At the rev-vdW-DF2 level, Ti(NH)I3* → TiI3* + NH* on N/Ti-terminated TiN(100) shows a Ti-N distance in the transition state (breaking bond) of 3.63 Å, a magnitude of the transition state's imaginary frequency (rigid slab) of 149 cm-1, a net Bader charge on the adsorbate in the transition state of -1.07 e and a zero-point correction to the forward barrier of -0.04 eV.